DFT results

Formula  Symmetry  Theory  Remark  Energy of formation [eV per atom]  experiment
trigonal GeSi<sub>5</sub>  #156  revPBE  doubtful: it includes the strain energy of another functional's geometry  0.0  -
rhombohedral CdMnS<sub>2</sub>  #160  PBEsol  not the ground state  -0.5  -
WVS₃Se  P3m1  LDA  doubtful: it includes the strain energy of another functional's geometry  -0.9  -
In5AlN6  P-4m2  r²SCAN  doubtful  -0.3  -
hexagonal Nb<sub>4</sub>VN<sub>5</sub>  #187  PBEsol  -  -1.3  -
orthorhombic MoSb<sub>2</sub>  #58  MACE-MPA-0 (machine-learned potential)  -  0.2  -
rhombohedral BiSbSe<sub>2</sub>Te  #160  LDA  -  -0.2  -
rhombohedral ordered Zn<sub>0.5</sub>Hg<sub>0.5</sub>S  #166  LDA  -  -0.4  -
Ta2O5  Cmmm  PBE  -  -2.9  Ta2O5 (phase not stated): formation enthalpy = -2090 kJ/mol (298 K)
cubic Ba<sub>2</sub>NiCdC<sub>6</sub>  #225  PBEsol  -  2.0  -
LiCl  I4/mmm  PET-OMAD-S (machine-learned potential)  doubtful: it includes the strain energy of another functional's geometry  -1.8  LiCl (phase not stated): formation enthalpy = -97.6 kcal/mol (from solid metal and gaseous halogen)
Ag2Al3  P-3m1  PET-OMat-S (machine-learned potential)  -  0.0  -
trigonal ordered Ga<sub>0.5</sub>Al<sub>0.5</sub>BN<sub>2</sub>  #156  PET-OMat-S (machine-learned potential)  -  -0.7  -
orthorhombic Bi<sub>2</sub>RuAlO<sub>6</sub>  #25  PBE  -  -1.4  -
orthorhombic GeMoCSn  #25  PBE  -  0.7  -
rhombohedral Pb<sub>5</sub>C<sub>4</sub>Ge  #160  PET-OMat-S (machine-learned potential)  doubtful: it includes the strain energy of another functional's geometry  1.3  -